Computed values

anisotropic Eliashberg theory in PBEsol gives scandium titanium nitride (ScTiN2) [I41/amd] a superconducting temperature by anisotropic Eliashberg theory of 3.6 K. anisotropic Eliashberg theory in PBEsol predicts that Y2CaSbPo2 [P-3m1] has a superconducting temperature by anisotropic Eliashberg theory of 0.0 K. anisotropic Eliashberg theory in PBEsol predicts that LiZr3P4 [I4/mmm] has a superconducting temperature by anisotropic Eliashberg theory of 0.2 K. anisotropic Eliashberg theory in PBEsol predicts that barium mercury phosphide (Ba4Hg2P) [P4/mmm] has a superconducting temperature by anisotropic Eliashberg theory of 1.2 K. anisotropic Eliashberg theory in PBEsol gives titanium indium carbide (Ti2InC) [P63/mmc] a superconducting temperature by anisotropic Eliashberg theory of 0.0 K. In experiments on it, the superconducting temperature is 3.1 K. anisotropic Eliashberg theory in PBEsol predicts that lutetium rhodium germanide (Lu2Rh3Ge) [R-3m] has a superconducting temperature by anisotropic Eliashberg theory of 1.4 K. anisotropic Eliashberg theory in PBEsol predicts that tungsten phosphide (WP) [I41md] has a superconducting temperature by anisotropic Eliashberg theory of 4.4 K. In the lab, WP (B31, Pnma) shows a superconducting temperature of 1.01 K. anisotropic Eliashberg theory in PBEsol gives La3Pd2Al7 [R-3m] a superconducting temperature by anisotropic Eliashberg theory of 0.8 K. anisotropic Eliashberg theory in PBEsol gives AcAu5In intermetallic [I-4m2] a superconducting temperature by anisotropic Eliashberg theory of 0.6 K. anisotropic Eliashberg theory in PBEsol gives Ti2InN [R-3m] a superconducting temperature by anisotropic Eliashberg theory of 6.3 K. Measurements on Ti2InN (Cr2AlC type, P63/mmc) find a superconducting temperature of 7.3 K (polycrystal, resistivity). anisotropic Eliashberg theory in PBEsol predicts that NaAg2 intermetallic [Fd-3m] has a superconducting temperature by anisotropic Eliashberg theory of 0.0 K. anisotropic Eliashberg theory in PBEsol predicts that Ti3N2H2 [R-3m] has a superconducting temperature by anisotropic Eliashberg theory of 0.5 K. anisotropic Eliashberg theory in PBEsol gives sodium lanthanum copper antimonide (NaLaCu2Sb2) [P-6m2] a superconducting temperature by anisotropic Eliashberg theory of 0.0 K. anisotropic Eliashberg theory in PBEsol gives L12 ZrRh3 [Pm-3m] a superconducting temperature by anisotropic Eliashberg theory of 0.3 K. anisotropic Eliashberg theory in PBEsol predicts that lanthanum gallium oxide (La3GaO) [Pm-3m] has a superconducting temperature by anisotropic Eliashberg theory of 0.2 K. anisotropic Eliashberg theory in PBEsol predicts that TiMo intermetallic [Pm-3m] has a superconducting temperature by anisotropic Eliashberg theory of 21.3 K. When Ti0.5Mo0.5 (alloy, β, Im-3m) is measured, the superconducting temperature is 1.8 K (polycrystal, quenched from 1100 °C, magnetic). anisotropic Eliashberg theory in PBEsol predicts that tetragonal YC2 [I4/mmm] has a superconducting temperature by anisotropic Eliashberg theory of 2.7 K. In experiments on it, the superconducting temperature is 3.88 K (CaC2 type (C11a), body-centred tetragonal, polycrystal, arc-melted, magnetic susceptibility). anisotropic Eliashberg theory in PBEsol predicts that Lu2RuHg intermetallic [P4/mmm] has a superconducting temperature by anisotropic Eliashberg theory of 0.0 K. anisotropic Eliashberg theory in PBEsol gives BaPdPtZn2 [I4mm] a superconducting temperature by anisotropic Eliashberg theory of 0.0 K. anisotropic Eliashberg theory in PBEsol gives LaLuHg2 [Fm-3m] a superconducting temperature by anisotropic Eliashberg theory of 2.3 K. anisotropic Eliashberg theory in PBEsol predicts that ThCd2 intermetallic [P6/mmm] has a superconducting temperature by anisotropic Eliashberg theory of 1.3 K. anisotropic Eliashberg theory in PBEsol predicts that Zr3O [R-3c] has a superconducting temperature by anisotropic Eliashberg theory of 0.0 K. anisotropic Eliashberg theory in PBEsol predicts that zirconium titanium oxide (ZrTi2O) [Cmmm] has a superconducting temperature by anisotropic Eliashberg theory of 0.2 K. anisotropic Eliashberg theory in PBEsol predicts that Hf2Ta5Ga [P4/mmm] has a superconducting temperature by anisotropic Eliashberg theory of 7.8 K.